First-principles data

At the r2SCAN+rVV10 level, Na2ZnSiS4 (I-4) shows a ρ of 2.58 g cm⁻³, a ΔE vs. competing phases of 20 meV per atom and a cohesive energy (E_coh) of 3.75 eV per atom.
At the r2SCAN level, Ni5Be4P (C2/m) shows an E_f of -0.44 eV per atom.
According to r2SCAN+U+rVV10, CuMoCl4 (Cmcm) has an E_f of -1.01 eV per atom.
According to r2SCAN, KAuTe (Cmme) has a theoretical band gap of 1.76 eV.
According to r2SCAN, NpCoC2 (P4/nmm) has an E_f of -0.14 eV per atom.
At the r2SCAN+U level, CoMnF4 (P2/m) shows an average volume per atom of 12.3 Å³ per atom.
According to r2SCAN, YSn3 (Amm2) has a net magnetization of 0.00 μ_B/atom.
According to HSE06, Rb3CuC4 (C2/m) has an E_f of 0.33 eV per atom.